First-principles data

Ca4IrO6 (R-3c) was studied in HSE06, where its calculated direct gap Eg^dir equals 1.34 eV.
tetragonal AgMg2AlSe4 (I-42m) was studied in HSE06, where its calculated direct gap Eg^dir equals 2.95 eV and its calculated band gap with SOC equals 2.88 eV.
AgInF6 (R-3) was studied in HSE06, where its calculated direct gap Eg^dir equals 2.94 eV and its calculated band gap with SOC equals 2.89 eV.
tetragonal NaLa2Al3Hf2O12 (I4_1/acd) was studied in HSE06, where its calculated direct gap Eg^dir equals 5.76 eV, its ρ equals 6.04 g/cm³ and its decomposition energy (negative if stable) equals 18 meV per atom.
Within HSE06, orthorhombic Ag2ZrSiO5 (Pnna) is found to have a calculated direct gap Eg^dir of 2.64 eV.
Within r²SCAN+U, monoclinic Mn2Ti3SnO12 (P2_1) is found to have a calculated direct gap Eg^dir of 1.89 eV.
Within HSE06, BaAc2Al2TiO9 (Cmmm) is found to have a calculated direct gap Eg^dir of 4.03 eV and a calculated band gap with SOC of 3.91 eV.
Within HSE06, 3R-molybdenum(IV) sulfide is found to have a calculated direct gap Eg^dir of 2.17 eV.
Within HSE06, tetragonal Bi2PdO4 (P4/ncc) is found to have a calculated direct gap Eg^dir of 2.11 eV.
Within HSE06, orthorhombic sodium disilicate (Pccn) is found to have a calculated direct gap Eg^dir of 6.42 eV.
orthorhombic ZnBeTe2 (Pna2_1) was studied in HSE06, where its calculated direct gap Eg^dir equals 2.76 eV.
Within HSE06, SrCaYBiO6 (P-1) is found to have a calculated direct gap Eg^dir of 4.00 eV and a calculated band gap with SOC of 3.85 eV.
Within PBEsol, tetragonal Be2BPN4 (I-4) is found to have a calculated direct gap Eg^dir of 3.64 eV.
double perovskite barium gadolinium tantalate (I4/m) was studied in HSE06, where its calculated direct gap Eg^dir equals 5.04 eV.
Within HSE06, orthorhombic BWO (P2_12_12_1) is found to have a calculated direct gap Eg^dir of 3.52 eV and a calculated band gap with SOC of 3.11 eV.
Within r2SCAN, AlSiAsO6 (P42nm) is found to have a calculated direct gap Eg^dir of 3.45 eV.